First-principles data

r2SCAN on r2SCAN+rVV10 geometries run on SiO₂ (amorphous, 4.1 surface F per nm²), surface Si atom (bonded to F and 2 O, and to O of the adsorbate; 1.2 Å below the adsorbate-free surface's top heavy atom) beside reacted butanal (inserted into a surface Si-O bond), at a coverage of 0.69/nm² (remark: one small patch, and a learned potential made the glass; the surface is metastable, as it has a lower form; other products may be lower) finished: initial-state Bader charge of Si (no core hole) = 3.24 e, q_Bader(Si) with the core hole (hole charge included) = 3.54 e
r2SCAN on r2SCAN+rVV10 geometries run on Si(100)-(2×1), with one Cl on each dimer atom, Si atom (in H2ISi; bonded to 2 H and I, and to Cl of the surface) of reacted SiH2I2 (split into ClH2ISi (with Cl from the slab, with no bond to the surface) and I (on Si)), coverage 0.85 per nm² (remark: other products may be lower) finished: initial-state Bader charge of Si (no core hole) = 2.56 e, q_Bader(Si) with the core hole (hole charge included) = 1.52 e, increase in the adsorbate's Bader electron population with the core hole (an overestimate of the charge transfer) = 0.48
r2SCAN run on 4H-SiC, P_{C}-O_{C} pair, 4H, q = +1, C site (4 × Si at 1.89 Å) finished: Q_Si (Bader, single atom at r = 3.3 Å from the defect centre) = 2.20 e, Q_C (Bader, single atom at r = 3.3 Å from the defect centre) = -2.71 e, Q_C (Bader, single atom at r = 3.4 Å from the defect centre) = -2.70 e, Q_Si (Bader, single atom at r = 3.6 Å from the defect centre) = 2.65 e, q_Bader(C) averaged over 2 atoms 3.9 Å from the defect center = -2.75 e, q_Bader(C) averaged over 2 atoms 4.0 Å from the defect center = -2.73 e
r2SCAN run on β-Si₃N₄, Vac_{N}, q = -3, 3-fold coordinated N site, host N–Si bond lengths 1.73–1.74 Å (remark: the vacancy's electrons may be shared out unevenly) finished: Q_Si (Bader, single atom at r = 3.2 Å from the defect centre) = 3.07 e, q_Bader(Si) averaged over 2 atoms 3.3 Å from the defect center = 3.07 e